DFT results

[PET-OMat-S (machine-learned potential)] ordered BaGa₀.₅Al₀.₅ in No. 160: single-crystal elastic constant C11 = 44.45 GPa, single-crystal elastic constant C12 = 7.68 GPa, single-crystal elastic constant C13 = -0.88 GPa, single-crystal elastic constant C33 = -0.84 GPa, single-crystal elastic constant C44 = 0.02 GPa
[PBEsol] Ba₂LaBiO₆ in No. 148 (remark: doubtful: the cell is unstable against strain in DFT): single-crystal elastic constant C11 = 164.3 GPa, single-crystal elastic constant C12 = 116.2 GPa, single-crystal elastic constant C13 = 77.90 GPa, single-crystal elastic constant C33 = 156.6 GPa, single-crystal elastic constant C44 = -2.50 GPa
[SevenNet-l3i5 (machine-learned potential)] TiPdGe in No. 187: single-crystal elastic constant C11 = 150.3 GPa, single-crystal elastic constant C12 = 208.9 GPa, single-crystal elastic constant C13 = 96.76 GPa, single-crystal elastic constant C33 = 143.5 GPa, single-crystal elastic constant C44 = 42.11 GPa
[PBEsol] RuPdO₂ in No. 166 (remark: doubtful: the cell is unstable against strain in DFT): single-crystal elastic constant C11 = 178.7 GPa, single-crystal elastic constant C12 = 216.2 GPa, single-crystal elastic constant C13 = 171.7 GPa, single-crystal elastic constant C33 = 556.6 GPa, single-crystal elastic constant C44 = 57.07 GPa